We ran LDA on Ta2N in R-3m and found that its ΔH_f is -1.01 eV/atom. Measurements on Ta2N (phase not stated) find a formation enthalpy of -270.9 kJ/mol (298 K).

We ran GGA-PBEsol on CoPdNi2Ge2Si2 in Pmm2 (2 + 2 superlattice) and found that its ΔH_f is -0.40 eV/atom.

When Nb2Re4TaTi in P21/m (2 + 2 superlattice) is calculated with MACE-MPA-0 (machine-learned potential), the ΔH_f is -0.21 eV/atom.

We ran PET-OMAD-S (machine-learned potential) on GePdPtSi in Pm (1 + 1 superlattice) and found that its ΔH_f is -0.59 eV/atom.

We ran r²SCAN+rVV10 on CoCu2Ni2Pt in P3m1 (1 + 1 superlattice) (remark: doubtful: it includes the strain energy of another functional's geometry) and found that its ΔH_f is 0.06 eV/atom.

We ran GGA-PBE on InGaAl4P2As4 in Pmm2 (1 + 1 superlattice) and found that its ΔH_f is -0.44 eV/atom.

When Ag2Se in Fm-3m is calculated with SevenNet-l3i5 (machine-learned potential), the ΔH_f is -0.05 eV/atom. Experimentally, Ag2Se (P212121) has a formation enthalpy of -38 kJ/mol (298 K).

When MoN4WZr2 in P-6m2 (3 + 3 superlattice) is calculated with GGA-PBE, the ΔH_f is -0.84 eV/atom.

When HfZrNbN3 in P3m1 is calculated with GGA-PBEsol (remark: doubtful: it includes the strain energy of another functional's geometry), the ΔH_f is -1.72 eV/atom.

We ran MACE-MPA-0 (machine-learned potential) on Ge2SnSiO8 in P1 (2 + 2 superlattice) and found that its ΔH_f is -2.01 eV/atom.

We ran PBE+D3(BJ) on MoS2Se2Ti in P3m1 (4 + 4 superlattice) and found that its ΔH_f is -0.96 eV/atom.

We ran LDA on CoIrRu2 in I4/mmm (remark: doubtful: it includes the strain energy of another functional's geometry) and found that its ΔH_f is 0.11 eV/atom.

We ran MACE-MPA-0 (machine-learned potential) on Br6K2Se in Fm-3m and found that its ΔH_f is -1.06 eV/atom.

When Al4CuNiRhRu in Pm (2 + 2 superlattice) is calculated with PET-OMat-S (machine-learned potential), the ΔH_f is -0.68 eV/atom.

When C2Hf2O2SnTi in Pm (2 + 2 superlattice) is calculated with r²SCAN, the ΔH_f is -1.49 eV/atom.

When SSe2Zn3 in I-4m2 is calculated with r²SCAN, the ΔH_f is -0.88 eV/atom.

We ran MACE-MPA-0 (machine-learned potential) on AlGa3N2PSb in Cm (1 + 1 superlattice) and found that its ΔH_f is -0.21 eV/atom.

We ran MACE-MPA-0 (machine-learned potential) on L10 NiPd (1 + 1 superlattice) and found that its ΔH_f is 0.03 eV/atom.

We ran r²SCAN on Nb4CNO2 in R-3m (1 + 1 superlattice) (remark: doubtful: it includes the strain energy of another functional's geometry) and found that its ΔH_f is -1.39 eV/atom.

When a sheet of WS2 is calculated with LDA, the ΔH_f is -1.01 eV/atom.

We ran GGA-PBE on C11b MoSi2 and found that its ΔH_f is -0.49 eV/atom. Experiment gives it a formation enthalpy of -131.9 kJ/mol (tetragonal).

We ran PET-OMat-S (machine-learned potential) on HfPdSi4TiZr in Pm (1 + 1 superlattice) and found that its ΔH_f is -0.63 eV/atom.

When AgO3Ta in R-3c is calculated with GGA-PBEsol, the ΔH_f is -2.03 eV/atom.

We ran PBE+D3(BJ) on CdSeTeZn in P3m1 (2 + 2 superlattice) (remark: doubtful: it includes the strain energy of another functional's geometry) and found that its ΔH_f is -0.51 eV/atom.